Calculated properties

compound	functional	interface energy [J/m2]
ZnS(001) contacted by WSi2	DFT-r2SCAN	2.07
ZnS(001) contacted by TiAl	DFT-r2SCAN	-0.0491
Hf on In2AsP(001)	DFT-r2SCAN	-1.00
InGaAs2(110) contacted by WSi2	DFT-r2SCAN	1.90
BeTe(110) contacted by HfC	DFT-r2SCAN	1.30
Sn on Si(001)	DFT-r2SCAN	0.654
CdTe(110) contacted by TiN	DFT-r2SCAN	1.54
ZnS(110) contacted by Ru	DFT-r2SCAN	1.86